DFT results

HSE06 ΔSCF on r2SCAN+rVV10 geometries predicts that an O atom (bonded to H and S; donating an H bond to O) of intact adsorbed MeSO3H on hydroxyl-covered monoclinic HfO$_{2}$($\bar{1}$11) with OH densities of 2.3 nm⁻² (terminal) and 2.3 nm⁻² (bridging) (0.76 nm⁻² coverage) (remark: its lab check passed, but had no case like this; at best metastable, as a reacted form is lower) has a core-level O 1s binding energy (from the vacuum level of the adsorbate-free surface, calibrated to one measured line) of 539.92 eV and a core-level O 1s binding-energy shift (relative to the substrate's own line) of 4.72 eV. PBEsol ΔSCF on r2SCAN geometries predicts that an O atom (bonded to 1 Hf at 2.09 Å and 2 W at 2.09 to 2.14 Å; 1.4 Å outside the electrode's outer plane that the polarization points away from) in a stack of orthorhombic Hf0.5Zr0.5O2 between W(001) electrodes with 6.0 more O per nm² (remark: atoms' shifts narrowly missed their lab check; one small model of the interface; the stack has a lower, rebuilt form; the oxide's binding energies are probably too high) has a core-level O 1s binding energy (from the Fermi level, calibrated to one measured line) of 530.51 eV. PBEsol ΔSCF on r2SCAN+rVV10 geometries gives an O atom (in C9H17N2O3Zr; bonded to C and O; accepting an H bond from O) of the adsorbed product of the step O-Zr(C5H5)(NMe2)2* + O3 → O-Zr(C5H5)(NMe2)(NMeCH2-OOOH)* (earlier: ZrCp(NMe2)3 binds at O-H and loses NMe2 as HNMe2) on α-cristobalite SiO$_{2}$(101) slab with single (Q3) silanols at a coverage of 4.9 nm⁻² (0.61 nm⁻² coverage) (remark: its lab check passed, but had no case like this; the product may have lower forms; less sure, as electrons probably drifted into a level that the hole pulls down) a core-level O 1s binding energy (from the vacuum level of the adsorbate-free surface, calibrated to one measured line) of 538.96 eV and a core-level O 1s binding-energy shift (relative to the substrate's own line) of 1.02 eV. RPBE ΔSCF on r2SCAN+rVV10 geometries gives an O atom (bonded to 2 H, and to Si of the surface) of intact adsorbed H2O on clean (010)-oriented NiSi surface (Pnma convention, b shorter than a and c) (0.89 nm⁻² coverage) (remark: its lab check passed, but had no case like this; the thin slab distorts; the surface is metastable, as it has a lower form) a core-level O 1s binding energy (from the Fermi level, calibrated to one measured line) of 534.16 eV. PBEsol ΔSCF on r2SCAN+rVV10 geometries predicts that an O atom (bonded to Mo, and to 3 Mo of the surface) of intact adsorbed MoO2Cl2 on clean Mo(110) surface (0.89 nm⁻² coverage) (remark: its lab check passed, but had no case like this; partly dissociated, with a bond stretched by over 18%; at best metastable, as a reacted form is lower) has a core-level O 1s binding energy (from the Fermi level, calibrated to one measured line) of 531.11 eV. r2SCAN ΔSCF gives an O atom (bonded to 2 Si at 1.62 to 1.72 Å and 1 Mo at 2.42 Å; 2.3 Å into the amorphous SiO2 from the electrode's outer plane) in a stack of Mo(110)/amorphous SiO$_{2}$/Mo(110) with an excess of 1.8 O atoms nm⁻² (remark: atoms' shifts narrowly missed their lab check; one small model of the interface; the stack has a lower, rebuilt form; the oxide's binding energies are probably too high) a core-level O 1s binding energy (from the Fermi level, calibrated to one measured line) of 532.38 eV. r2SCAN ΔSCF on r2SCAN+rVV10 geometries predicts that a surface O atom (bonded to H and 2 Al, and to Ti of the adsorbate; donating 2 H bonds to O; level with the adsorbate-free surface's top heavy atom; O-Al 1.86 to 2.02 Å, O-adsorbate Ti 2.20 Å) beside the adsorbed product of the step O-H* + TiCl4 → O-TiCl3* + HCl on hydroxyl-covered (0001) face of alpha-Al$_{2}$O$_{3}$ bearing 15.3 bridged OH groups per square nanometre (0.73 nm⁻² coverage) (remark: its lab check passed, but had no case like this; the product may have lower forms) has a core-level O 1s binding energy (from the vacuum level of the adsorbate-free surface, calibrated to one measured line) of 535.84 eV, a core-level O 1s binding-energy shift (relative to the substrate's own line) of 1.60 eV, an initial-state part of the O 1s shift (relative to the substrate's own line) of 1.24 eV and a final-state (screening) part of the O 1s shift (relative to the substrate's own line) of 0.36 eV. PBEsol ΔSCF on r2SCAN+rVV10 geometries predicts that an O atom (in C2F3O2; bonded to C; accepting 2 H bonds from O) of reacted CF3COOH (split into C2F3O2 (on Zr) and H (on O)) on OH-terminated m-ZrO$_{2}$($\bar{1}$11) (4.5 bridging OH nm⁻²) (0.75 nm⁻² coverage) (remark: its lab check passed, but had no case like this; other products may be lower) has a core-level O 1s binding energy (from the vacuum level of the adsorbate-free surface, calibrated to one measured line) of 537.12 eV and a core-level O 1s binding-energy shift (relative to the substrate's own line) of 2.29 eV. r2SCAN ΔSCF on r2SCAN+rVV10 geometries gives an O atom (bonded to H and C, and to Ta of the surface) of intact adsorbed MeOH on clean, distorted cubic TaN(100) surface (0.65 nm⁻² coverage) (remark: its lab check passed, but had no case like this; the thin slab distorts; the surface is metastable, as it has a lower form; the slab is probably too thin, so it may be 0.4 eV off) a core-level O 1s binding energy (from the Fermi level, calibrated to one measured line) of 534.62 eV. r2SCAN ΔSCF on r2SCAN+rVV10 geometries gives a surface O atom (bonded to Ga, and to Si of the adsorbate; 0.4 Å above the adsorbate-free surface's top heavy atom) beside the adsorbed product of the step O-H* + SiMe3(NMe2) → O-SiMe3* + HNMe2 on amorphous InGaZnO4 with 6.9 OH per nm² (coverage 0.86 per nm²) (remark: its lab check passed, but had no case like this; one small patch, and a learned potential made the glass; the surface is metastable, as it has a lower form; the product may have lower forms) a core-level O 1s binding energy (from the vacuum level of the adsorbate-free surface, calibrated to one measured line) of 535.51 eV, a core-level O 1s binding-energy shift (relative to the substrate's own line) of 0.96 eV, an initial-state part of the O 1s shift (relative to the substrate's own line) of -0.21 eV and a final-state (screening) part of the O 1s shift (relative to the substrate's own line) of 1.17 eV. r2SCAN ΔSCF on r2SCAN+rVV10 geometries gives a surface O atom (bonded to 3 Ti, and to Zr of the adsorbate; 0.1 Å above the adsorbate-free surface's top heavy atom) beside intact adsorbed ZrCl4 on O-terminated TiN(111) (1 ML of O on the sites of the next N layer, with H on one third of the O atoms) (1.08 nm⁻² coverage) (remark: its lab check passed, but had no case like this; an idealized termination) a core-level O 1s binding energy (from the Fermi level, calibrated to one measured line) of 531.35 eV. PBEsol ΔSCF on r2SCAN+rVV10 geometries gives a surface O atom (bonded to H and Ti, and to Ti of the adsorbate; 0.3 Å above the adsorbate-free surface's top heavy atom) beside the adsorbed product of the step O-H* + O-Ti(NMe2)3* → (O)2Ti(NMe2)2* + HNMe2 (earlier: Ti(NMe2)4 binds at O-H and loses NMe2 as HNMe2) on hydroxylated (001) face of anatase-phase TiO$_{2}$ bearing 4.7 terminal OH groups per square nanometer (0.78 nm⁻² coverage) (remark: its lab check passed, but had no case like this; the real surface's full reconstruction is left out; the product may have lower forms) a core-level O 1s binding energy (from the vacuum level of the adsorbate-free surface, calibrated to one measured line) of 537.33 eV and a core-level O 1s binding-energy shift (relative to the substrate's own line) of 1.65 eV. r2SCAN ΔSCF on r2SCAN+rVV10 geometries gives an O atom (bonded to C, and to Ru of the surface; one of 2 alike) of intact adsorbed RuCpEt(CO)2 on bare Ru(0001) (coverage 0.99 per nm²) (remark: its lab check passed, but had no case like this; at best metastable, as a reacted form is lower) a core-level O 1s binding energy (from the Fermi level, calibrated to one measured line) of 530.85 eV. PBEsol ΔSCF on r2SCAN+rVV10 geometries predicts that a surface O atom (bonded to 4 La; 2.3 Å below the surface's top heavy atom) of fluorinated hexagonal La2O3(0001), with 15.0 F per nm² (remark: its lab check passed, but had no case like this; one of several forms of this termination; the surface is metastable, as it has a lower form; a little less sure, as it converged slowly) has a core-level O 1s binding energy (from the vacuum level, calibrated to one measured line) of 534.81 eV. r2SCAN ΔSCF gives an O atom (bonded to 4 Al at 1.79 to 2.13 Å; 3.4 Å into the amorphous Al2O3 from the electrode's outer plane) in a stack of Mo(110)/amorphous Al$_{2}$O$_{3}$/Mo(110) with an excess of 6.2 O atoms nm⁻² (remark: atoms' shifts narrowly missed their lab check; one small model of the interface; the stack has a lower, rebuilt form; the oxide's binding energies are probably too high) a core-level O 1s binding energy (from the Fermi level, calibrated to one measured line) of 532.27 eV. RPBE ΔSCF on r2SCAN+rVV10 geometries predicts that an O atom (bonded to 3 Cu of the surface) of adsorbed atomic O on bare Cu(111) (coverage 1.14 per nm²) has a core-level O 1s binding energy (from the Fermi level, calibrated to one measured line) of 528.82 eV.